Computed values

A surface Ti atom (bonded to 5 O, and to N of the adsorbate; 0.8 Å below the adsorbate-free surface's top heavy atom) beside intact adsorbed NF3 on bare anatase TiO2(101) (coverage 0.86 per nm²) was studied in HSE06 ΔSCF on r²SCAN+rVV10 geometries (remark: its lab check passed, but had no case like this; at best metastable, as a reacted form is lower; less sure for a transition metal in a compound), where its Ti 2p3/2 binding energy shift relative to the substrate peak equals -0.13 eV.
A surface Ti atom (bonded to 5 N, and to Si of the adsorbate; level with the adsorbate-free surface's top heavy atom) beside the adsorbed product of the step Si2H6 → SiH3* + SiH3* on bare TiN (100) substrate (coverage = 0.86/nm2) was studied in PBEsol ΔSCF on r²SCAN+rVV10 geometries (remark: its lab check passed, but had no case like this; the product may have lower forms), where its Ti 2p3/2 binding energy shift relative to the substrate peak equals -0.11 eV.
Within r²SCAN ΔSCF on r²SCAN+rVV10 geometries, a surface Ti atom (bonded to 6 Si, and to O, Cl and Mo of the adsorbate; 0.1 Å above the adsorbate-free surface's top heavy atom) beside reacted MoOCl4 (split into Cl2Mo (on Si and Ti), O (on Si and Ti) and 2 × Cl (on Ti)) on bare TiSi2 (001) substrate (C54 phase) (coverage = 0.64/nm2) (remark: its lab check passed, but had no case like this; the thin slab distorts; the surface is metastable, as it has a lower form; other products may be lower) is found to have a Ti 2p3/2 binding energy shift relative to the substrate peak of 0.77 eV, a Ti 2p3/2 CLS in the initial-state approximation, relative to the substrate peak of 1.05 eV and a final-state (screening) contribution to the Ti 2p3/2 binding energy shift from the substrate line of -0.28 eV.